DFT-r2SCAN gives a neutral Zr monovacancy (VZr) in Zr7Ca2O16 (space group R-3, no. 148) (18f site at (0.0, 0.37, 0.89), Zr-rich conditions) an energy of formation of 14.38 eV.